Calculated properties

hydrogen interstitial in melt-quenched amorphous InGaZnO<sub>4</sub> (270 K/ps), 168-atom sample no. 4 | r²SCAN + transition-state theory (remark: a learned potential made the glass; the activation energy is too high, to judge by measurements) | activation energy of the defect's diffusivity at charge +1, 100 to 400 °C 1.32 eV | common logarithm of the pre-exponential diffusion constant D₀ in cm² s⁻¹, charge state +1, 100 to 400 °C -2.0
interstitial H near the a-HfO<sub>2</sub>/a-SiO<sub>2</sub> interface, 5.5 Å into the amorphous HfO2 from interface 2, bonded to 1 O at charge +2, bonded to 3 Hf at charge -1 | HISS (remark: one site in one model; the same calculation in HSE06 missed its lab check) | thermodynamic transition level ε(+1/-1) relative to the valence band maximum of amorphous HfO<sub>2</sub> 4.61 eV
alpha-quartz silicon(IV) oxide (space group P3<sub>2</sub>21), N substitutional on O, with the pure elements as reservoirs | rev-vdW-DF2 with HSE06 band edges (remark: not checked against measurements) | energy of defect formation with the Fermi level at the gap centre 4.98 eV | most stable charge state with the Fermi level at midgap -1 e
Co (space group P63/mmc), (11-26) surface, unreconstructed, vicinal to (0001) | RPBE on rescaled PBEsol geometries (remark: not checked against measurements) | surface energy 2.28 J/m^2 [observed: Co (phase not stated): mean surface energy = 2.282 J/m² (high temperature, printed temperature unit doubtful)]
5-atom Ag cluster on the bare InP(110) surface, lowest form found, unreacted with the surface | r²SCAN+rVV10 (remark: this method missed its lab check; an atom lies within the surface; may include a change of the surface itself; rests on an intact structure that is metastable against reacting with the surface; the flat form isn't level) | detachment energy of one atom to an isolated adatom 0.27 eV
PhSH adsorbed on bare Mo(110), coverage 0.89 per nm², reacted: split into C6H5S (on Mo) and H (on Mo), 1 S-H bond opened | vdW-DF2 (remark: the same calculation in r2SCAN+rVV10 missed its lab check; other products may be lower) | ΔE<sub>ads</sub>, reactive, from the gas phase (exothermic < 0) -2.88 eV
diamond cubic elemental silicon (space group Fd-3m), pair made of S at a substitutional site and Se at a substitutional site, charge +2, atom: Si with 1 S at 2.28 Å and 3 Si at 2.33 to 2.37 Å, 2.3 Å from the defect | r²SCAN ΔSCF (remark: such values missed their lab check; one k-point can split like atoms by about 0.3 eV; the frozen core may make Si's shifts 10 to 20% too large) | Si 2p BE shift vs. pristine crystal 1.41 eV | Si 2p initial-state CLS vs. defect-free bulk 1.39 eV | screening contribution to the Si 2p binding-energy shift with respect to the pristine crystal 0.02 eV
loss of one F atom from adsorbed SiHF<sub>2</sub> to the Ni/Si-terminated NiSi(111) surface, leaving SiHF* and F* | optB88-vdW//rev-vdW-DF2 (remark: not checked against measurements) | ΔE<sub>rxn</sub> (species adsorbed separately) -0.34 eV
amorphous Si<sub>3</sub>N<sub>4</sub> surface with 4.3 NH<sub>2</sub> nm⁻² and 4.3 NH nm⁻², reaction N-H* + HfCpCl3 → N-Hf(C5H5)Cl2* + HCl (HfCpCl3 = trichloro(cyclopentadienyl)hafnium) at a full inhibitor layer of acetylacetone (enol) (bound by Hacac + NH2* → C5H7O2* + NH3; 3.4 per nm²), 1.16 nm² cell, gas at 10 Pa | transition-state theory on r²SCAN+rVV10 (remark: not checked against measurements; from a constrained structure, not a true saddle; its edge-sharing tetrahedra may be unusually reactive; one patch of a glass that a learned potential made; the final products' energy is unknown; the slab has a lower form; with estimated vibrations) | common logarithm of the net per-site reaction rate in s⁻¹ at 150 °C, competition from other reactions ignored -62.8 | common logarithm of the net per-site reaction rate in s⁻¹ at 250 °C, competition from other reactions ignored -51.5 | common logarithm of the net per-site reaction rate in s⁻¹ at 350 °C, competition from other reactions ignored -43.8
RuAl (space group Pm-3m), 0.2 at.% excess Ru | PBEsol + transition-state theory with r²SCAN vibrations (remark: the same calculation in r2SCAN missed its lab check on diffusion in compounds; uses lower magnetic states in which it wasn't relaxed; a lower path may exist) | activation energy for net-transport (not tracer) diffusion of Ru at 300 °C 4.38 eV | base-10 logarithm of the net-transport diffusion coefficient of ruthenium, as distinct from its tracer value, in cm²/s at 100 °C -59.0 | base-10 logarithm of the net-transport diffusion coefficient of ruthenium, as distinct from its tracer value, in cm²/s at 300 °C -38.4 | base-10 logarithm of the net-transport diffusion coefficient of ruthenium, as distinct from its tracer value, in cm²/s at 400 °C -32.6
nickel monoaluminide (space group Pm-3m), (2 -1 1)-oriented surface, unreconstructed, vicinal to Al-ended (100), third lowest-energy edge termination in PBEsol at midway chemical potentials, whose least coordinated atom is Al with 4 neighbours, with 1 more Al atom per period than the crystal and its terraces would have | r²SCAN+rVV10 on rescaled PBEsol geometries (remark: not checked against measurements) | E<sub>vac</sub> − E<sub>F</sub> 4.53 eV
BaPd<sub>2</sub>Sb<sub>2</sub> (space group P4/nmm), r2SCAN structure | LAK | Sharvin conductance per unit area through the (001) plane 0.180 ×10¹⁵ S/m² | Sharvin conductance per unit area through the (100) plane 0.529 ×10¹⁵ S/m² | Sharvin conductance per unit area through the (110) plane 0.526 ×10¹⁵ S/m² | Sharvin conductance per unit area through the (101) plane 0.494 ×10¹⁵ S/m² | Sharvin conductance per unit area through the (111) plane 0.505 ×10¹⁵ S/m²
SiH3 adsorbed on bare Ir(111), coverage 0.98 per nm², intact | RPBE (remark: at best metastable, as a reacted form is lower in r2SCAN+rVV10) | min. d(Si–Ir), adsorbate Si to surface Ir 2.42 Å
a free-standing (100) film of 6 cation layers cut from antipolar orthorhombic (Pbca) HfO2, indexed on a 10.0 × 5.2 × 5.0 Å cell, with 1 × (O replaced by NH) on each face per 26 Å² cell | r²SCAN+rVV10 (remark: not checked against measurements) | average bond length d<sub>avg</sub> in cation layer 1 from the surface (mean of both sides of the slab) 2.093 Å | average bond length d<sub>avg</sub> in cation layer 2 from the surface (mean of both sides of the slab) 2.107 Å | average bond length d<sub>avg</sub> in cation layer 3 from the surface (mean of both sides of the slab) 2.131 Å
otherwise clean GaAs(110), reaction AsH3(g) + CH3* → AsH2* + CH4(g) (exchange with a surface group; the molecule's H atom bonds to the surface group's C atom, and the rest of the molecule stays on the surface) at a surface Ga atom, a neighbouring As bears H, 1.35 nm² cell | transition-state theory on ωB97M-V//r²SCAN+rVV10 (remark: not checked against measurements; the barrier may be largely the molecule's release from another site) | log10 of the rate in s⁻¹ per unoccupied site for gas-phase reactant at 1 Torr crossing the barrier at 400 °C -8.5 | log10 of the rate in s⁻¹ per unoccupied site for gas-phase reactant at 1 Torr crossing the barrier at 550 °C -6.5 | log10 of the rate in s⁻¹ per unoccupied site for gas-phase reactant at 1 Torr crossing the barrier at 700 °C -5.2 | log10 of the rate coefficient in s⁻¹ for crossing the barrier out of the adsorbed state at 400 °C -3.4 | log10 of the rate coefficient in s⁻¹ for crossing the barrier out of the adsorbed state at 550 °C -0.6 | log10 of the rate coefficient in s⁻¹ for crossing the barrier out of the adsorbed state at 700 °C 1.3
otherwise clean Si<sub>0.5</sub>Ge<sub>0.5</sub>(001)-(2×1) strained to the Si lattice constant (−2.0%), reaction SiCl2* → SiCl* + Cl* (decomposition of an adsorbed fragment; the group's Cl moves to a surface Si atom that is two bonds from its site) bridging the two atoms of one dimer (Si and Si), 2.36 nm² cell | r²SCAN+rVV10 (remark: one random arrangement of the alloy) | E<sub>ZPE</sub>(TS) − E<sub>ZPE</sub>(initial state) -0.02 eV | ΔE<sub>ZPE</sub> of the reaction -0.01 eV
bare Ru(0001), surface Ru atom (bonded to H and 9 Ru; level with the adsorbate-free surface's top heavy atom; one of 2 alike) beside reacted SiH2 (split into SiH (on Ru) and H (on Ru)), coverage 0.99 per nm² | RPBE ΔSCF on r²SCAN+rVV10 geometries (remark: its lab check passed, but had no case like this; other products may be lower) | E<sub>B</sub>(Ru 3d5/2) (E<sub>F</sub> = 0, calibrated to one experimental line) 279.68 eV | Ru 3d5/2 CLS relative to the substrate component -0.31 eV
4H-carborundum (space group P6<sub>3</sub>mc), Ge interstitial defect, in the lowest form on its migration path | HSE06 (remark: a rival form or path lies close; not checked against measurements) | ΔV<sub>rel</sub> (q = +2, E<sub>F</sub> = E<sub>V</sub>) 14.3 Å³ | Ω<sub>rel</sub> for q = +2 with E<sub>F</sub> at the conduction-band minimum 15.0 Å³
aqueous SiH2F-H, before any attack on the bond shown by the dash | ωB97M-V/SMD//B3LYP-D4 | Si–H(leaving group) Wiberg bond index 0.92 | IAO-derived charge of the silicon center 1.12 e | intrinsic atomic orbital (IAO) charge of the departing hydrogen -0.17 e | ε<sub>HOMO</sub> -11.943 eV | E<sub>LUMO</sub> (possibly a diffuse state) 1.063 eV
clean TiN(100), reaction BuSH → SBu* + H* (by S-H scission, on the surface's metal atoms; BuSH = butanethiol), 1.16 nm² cell, gas at 10 Pa | transition-state theory on optB88-vdW//r²SCAN+rVV10 (remark: r2SCAN+rVV10 missed its lab check on sticking probabilities; a structure isn't fully relaxed) | Arrhenius activation energy at 250 °C, relative to the adsorbed state 0.59 eV | lg(k/s⁻¹) for the reaction starting from the adsorbed state, 250 °C 7.7 | common logarithm of the rate coefficient for the reverse process (per second) at 250 °C 5.1 | log10 of the fraction of impinging molecules that react at 250 °C -0.6
aqueous-phase conversion of [Ge(OH)<sub>3</sub>(H<sub>2</sub>O)<sub>2</sub>]⁺ to [Ge(OH)<sub>4</sub>] with release of H<sub>2</sub>O and H⁺ | DLPNO-CCSD(T)/CBS//B3LYP-D4 plus ωB97M-V/SMD solvation with no outer waters and a literature proton hydration energy (remark: the same calculation in ωB97M-V/SMD missed its lab check; the method's mean absolute error on like measurements is 4.4 log units) | acidity constant pK_a at 25 °C -10.9
H atom transfer from adsorbed C<sub>2</sub>H<sub>5</sub> to the Si-terminated NiSi<sub>2</sub>(111) surface, leaving CH<sub>3</sub>CH* | RPBE//rev-vdW-DF2 (remark: not checked against measurements) | ΔE<sub>rxn</sub> (species adsorbed separately) 1.16 eV
the gas-phase dissociative electron attachment e⁻ + BCl2(NMe3) → BCl2⁻ + NMe3 | r²SCAN-D4//ωB97X-D3(BJ) (remark: not checked against measurements) | E<sub>th</sub> (thermochemical, 0 K) 0.32 eV
interstitial O in a stack of amorphous Al<sub>2</sub>O<sub>3</sub> sandwiched between Mo(110) electrodes, with an excess of 6.2 O per nm², 1.4 Å from the electrode's outer plane at interface 1, 8.9×10¹³ per cm² | HSE06 (remark: one site in one model; the defect moves or rebonds away from this site; only its sign was checked against measurements) | change in electron barrier height, ΔΦ<sub>B</sub>,n (positive = higher EWF) 0.30 eV